Simulation summary

Al-site Ge in zinc-blende AlAs (defect charge of +1) was studied in r2SCAN, where its Ge off-centering distance d_off equals 0.00 Å.

Within r2SCAN, In-site Ge in cubic InAs [F4̄3m] (defect charge of +1) is found to have a Ge off-centering distance d_off of 0.00 Å.